gallium arsenide, beryllium–vacancy defect pair (BeGa–VAs), charge 0, Cs symmetry, local vibrational mode: the highest of 3 by HSE06 at r²SCAN's lattice → vibrational wavenumber in the harmonic approximation using a cell with 64 sites and a single k point 575 cm-1
a shorted capacitor of wurtzite AlN (0001) between Nb(111) electrodes, 8 cation planes thick, bcc Nb strained to fit the film, abrupt single-domain model, planes counted from the interface that the polarization points away from by r²SCAN+rVV10 (remark: not checked against measurements; an electrode reconstructed) → average cation charge from Bader analysis in cation layer 7 2.40 e, average cation charge from Bader analysis in cation layer 8 1.89 e
nitrogen interstitial close to the amorphous Al2O3/amorphous InGa3Zn2O8 interface, 0.7 Å into the amorphous InGa3Zn2O8 from interface 2, bonded to 1 In + 2 O at charge +3, bonded to 1 Ga + 1 O + 2 Zn at charge -1, Fermi level at the VBM of amorphous InGa3Zn2O8, against N2 molecules by r²SCAN (remark: one site in one model; includes a wider rearrangement of the stack; not converged with the cell's size; not checked against measurements) → formation energy (q = +3) -0.43 eV
amorphous phase of InGaZnO4 (270 K/ps quench), O atom (neighbours Zn at 2.06 Å (which has 5 O), In at 2.10 Å (6 O), Zn at 2.12 Å (5 O), In at 2.21 Å (6 O)), defect-free, quenched sample 6, 1 eV broadening, energy scale calibrated to ZnO's measured peak by r²SCAN with a full core hole (remark: such values missed their lab check; a learned potential made the glass) → O K-edge absorption threshold (taken at a cross-section of 0.25 Mb) 531.13 eV, O K-edge absorption centroid position in the 528–548 eV window 538.59 eV, location of the 1st of 3 maxima in the O K-edge absorption cross-section 532.7 eV, O K-edge NEXAFS peak energy (2nd peak out of 3) 539.9 eV, oxygen K-edge NEXAFS peak position (3rd peak out of 3) 545.4 eV
interstitial H in amorphous In-Sn-Zn-O with an In:Sn:Zn atomic ratio of 4:1:1, 150-atom sample no. 6 by DD-PBE0 + transition-state theory with r²SCAN prefactors (remark: a learned potential made the glass; the activation energy is too high, to judge by measurements on In-Ga-Zn oxides) → log D (base 10, D in cm²/s) for the +1 charge state at 100 °C -20.0, log D (base 10, D in cm²/s) for the +1 charge state at 200 °C -16.1, log D (base 10, D in cm²/s) for the +1 charge state at 300 °C -13.5, log D (base 10, D in cm²/s) for the +1 charge state at 400 °C -11.6
short-circuited metal-insulator-metal stack (metal: Mo(110), insulator: wurtzite Al0.67Sc0.33N(0001)), 8 cation planes thick, ordered alloy with zigzag chains of the rarer cation, bcc Mo strained to fit the film, abrupt single-domain model, with Nb in place of the metal of the electrode's first plane at its top interface by PBEsol on r²SCAN+rVV10 geometries (remark: not checked against measurements; such voltages were far off in lab checks, mostly with the wrong sign) → built-in bias from the top-minus-bottom electron barrier difference at zero electric displacement -0.20 V
rhombohedral platinum cobalt oxide(0001) slab [R-3m, no. 166], delafossite structure, 17.8 Å slab, relaxed in the 1×1 cell, cut between atomic planes 2.00 Å apart, with O outermost on one side and Pt on the other, on the side cut with O outermost, for the O atom 1.88 Å below the outermost atom by r²SCAN (remark: r2SCAN probably overstates the clean faces' magnetism) → outward displacement from the ideal bulk position 0.01 Å, magnitude of the lateral shift from the unrelaxed bulk position 0.01 Å, net Bader charge -0.97 e, shortest oxygen-cobalt distance 1.914 Å, site-resolved magnetic moment 0.01 μ_B
α-alumina [R-3c, no. 167], silicon–zirconium defect pair (SiAl–ZrAl), in its lowest form at each charge by r²SCAN (remark: the pair may not be bound; not checked against measurements) → relaxation volume for q = +2, E_F at the VBM 8.7 Å3, charge-state +2 relaxation volume, Fermi level pinned to the conduction band edge 24.6 Å3, gradient of formation energy against tensile biaxial strain, (001) plane, charge +2, p-type limit (E_F at VBM) -95 meV/%, strain derivative of the defect formation energy for uniaxial stress along [100] (tensile strain positive), charge state +2, E_F at the VBM, minimum over defect orientations -34 meV/%, upper limit over orientations of the formation energy vs. tensile strain slope, uniaxial stress along [100], charge +2, Fermi energy at the valence band edge -32 meV/%